Calculated properties

According to DFT (r2SCAN), RaCeN2 (radium cerium nitride) (R-3m, #166) has a total magnetic moment per atom of 0.00 μ_B/atom.

At the DFT (r2SCAN) level, TlRhSe2 (R-3m) shows a total magnetic moment per atom of 0.00 μ_B/atom.

At the r2SCAN+rVV10 level, NaErCl4 (sodium erbium chloride) (P2/c, #13) (remark: 4f moments left out) shows a total magnetic moment per atom of 0.00 μ_B/atom.

At the DFT (r2SCAN) level, Li3AlP2 (lithium aluminum phosphide) (Cmce, #64) shows a total magnetic moment per atom of 0.00 μ_B/atom.

At the r2SCAN+rVV10 level, K2TeS2 (Cmc21, #36) shows a total magnetic moment per atom of 0.00 μ_B/atom.

According to DFT (PBE), CsCl-type LuIr has a total magnetic moment per atom of 0.00 μ_B/atom.

At the r2SCAN+rVV10 level, NaAu2TaS4 (sodium gold tantalum sulfide) (I-42m, #121) shows a total magnetic moment per atom of 0.00 μ_B/atom.

According to DFT (r2SCAN), BaGa2O4 (P6322) has a total magnetic moment per atom of 0.00 μ_B/atom.

At the DFT (r2SCAN) level, Ti4Cd5N3 (P-3m1) shows a total magnetic moment per atom of 0.00 μ_B/atom.

According to r2SCAN+rVV10, Hf2AsTe2 (R3m, #160) has a total magnetic moment per atom of 0.00 μ_B/atom.

According to r2SCAN+rVV10, Li2PbO3 (lithium lead oxide) (C2/m, #12) has a total magnetic moment per atom of 0.00 μ_B/atom.

At the DFT (PBE) level, SrAu2Ge2 (strontium gold germanide) (I4/mmm, #139) shows a total magnetic moment per atom of 0.00 μ_B/atom.